First-principles data

HSE06-D3(BJ) on r2SCAN+rVV10 geometries predicts that one CO molecule on free-standing monolayer h-BN with a triangular nine-atom hole (six B and three N) whose 9 rim atoms each carry one H (in its physisorption well on the way in) has a calculated electronic bandgap at the Gamma point (periodic sheet, 96 atoms) of 4.38 eV.